Compound, Case, Theory, Remark, "Defect-induced C 1s BE shift in the initial-state approximation (one atom, 3.2 Å from the defect center) [eV]", "Defect-induced Si 2p BE shift in the initial-state approximation (one atom, 3.3 Å from the defect center) [eV]", "Defect-induced C 1s BE shift in the initial-state approximation (one atom, 3.4 Å from the defect center) [eV]"
4H-SiC slab with SiO2-covered polar surfaces, "interstitial C (charge 0; 2.4 Å into the 4H-SiC from the interface at the C face (000-1) of 4H-SiC; nearest its centre are C at 0.0 Å, C at 1.4 Å and C at 1.5 Å) in a stack", PBEsol on HSE06 geometries, atoms' shifts narrowly missed their lab check; one small model of the interface, 0.07, 0.02, 0.03